Calculated properties

When the coincidence interface of Ir(111) with Ta-terminated WC-type TaN(0001) (commensurate 16:13 interface supercell, rotated 13.9°, TaN strained 2.7%/2.7%) is calculated with RPBE (remark: not checked against measurements; an idealized interface), the work of cleavage in Ir, interfacial layer retained at the interface is 3.00 J/m^2. When the coincidence interface of Ir(111) with bcc Ta(110) (6:5 surface cells in registry, relative rotation 19.5°, tantalum strained by 0.8% and -1.3%) is calculated with PBEsol (remark: not checked against measurements; an idealized interface), the work of cleavage in Ir, interfacial layer retained at the interface is 4.05 J/m^2.